Computed values

Silicon at the gallium position (SiGa) in GaFe3 (Pm-3n) (1 in 8) was studied in PBEsol+DMFT, where its largest lasting moment of a d shell in the paramagnet equals 1.510 μB and its largest instantaneous moment of a d shell equals 2.211 μB.
Al5FeRu4 (P4/mmm) was studied in PBEsol+DMFT, where its largest lasting moment of a d shell in the paramagnet equals 1.499 μB and its largest instantaneous moment of a d shell equals 2.122 μB.
Mn2Ge (I4/mmm) was studied in PBEsol+DMFT, where its largest lasting moment of a d shell in the paramagnet equals 3.400 μB and its largest instantaneous moment of a d shell equals 3.582 μB.
Within PBEsol+DMFT, Cu2SrO4 (I41/a) is found to have a largest lasting moment of a d shell in the paramagnet of 0.000 μB and a largest instantaneous moment of a d shell of 0.834 μB.
MoRu5Co (P3m1) was studied in PBEsol+DMFT, where its largest lasting moment of a d shell in the paramagnet equals 0.588 μB and its largest instantaneous moment of a d shell equals 1.763 μB.
Within PBEsol+DMFT, Co7Ge2Si2 (P-6m2) is found to have a largest lasting moment of a d shell in the paramagnet of 0.589 μB and a largest instantaneous moment of a d shell of 1.530 μB.
NiCo3Rh2 (C2/m) was studied in PBEsol+DMFT, where its largest lasting moment of a d shell in the paramagnet equals 0.877 μB, its largest instantaneous moment of a d shell equals 1.672 μB and its mass enhancement of the quasiparticles equals 2.064.
Sr substituting for Ba in BaNb4O6 (P4/mmm) (1 in 4) was studied in PBEsol+DMFT, where its largest lasting moment of a d shell in the paramagnet equals 0.134 μB and its largest instantaneous moment of a d shell equals 1.544 μB.
Co5Ru2 (R-3m) was studied in PBEsol+DMFT, where its largest lasting moment of a d shell in the paramagnet equals 0.929 μB, its largest instantaneous moment of a d shell equals 1.671 μB and its mass enhancement of the quasiparticles equals 2.263.
Nickel at the cobalt position (NiCo) in CoMo3 (Pm-3n) (1 in 8) was studied in PBEsol+DMFT, where its largest lasting moment of a d shell in the paramagnet equals 0.485 μB and its largest instantaneous moment of a d shell equals 1.761 μB.
A neutral oxygen vacancy (VO) in Cu6MgO8 (Fm-3m) (30-atom cell) was studied in PBEsol+DMFT, where its largest lasting moment of a d shell in the paramagnet equals 0.404 μB and its largest instantaneous moment of a d shell equals 0.903 μB.
Al12Cr (Im-3) was studied in PBEsol+DMFT, where its largest lasting moment of a d shell in the paramagnet equals 0.311 μB, its largest instantaneous moment of a d shell equals 1.974 μB and its mass enhancement of the quasiparticles equals 1.083.
Within PBEsol+DMFT, SnNi2S4 (Fd-3m) is found to have a largest lasting moment of a d shell in the paramagnet of 0.634 μB, a largest instantaneous moment of a d shell of 1.200 μB and a mass enhancement of the quasiparticles of 2.217.
Al2Fe3Si (P-3m1) was studied in PBEsol+DMFT, where its largest lasting moment of a d shell in the paramagnet equals 0.318 μB and its largest instantaneous moment of a d shell equals 1.633 μB.
A sheet of NbCo2Te3 (P21/m) (1 layer) was studied in PBEsol+DMFT, where its largest lasting moment of a d shell in the paramagnet equals 1.070 μB, its largest instantaneous moment of a d shell equals 1.752 μB and its mass enhancement of the quasiparticles equals 2.166.
Within PBEsol+DMFT, a neutral oxygen vacancy (VO) (next to 1 Al) in AlMoSr4O8 (Cmmm) (28-atom cell) is found to have a largest lasting moment of a d shell in the paramagnet of 1.752 μB and a largest instantaneous moment of a d shell of 2.126 μB.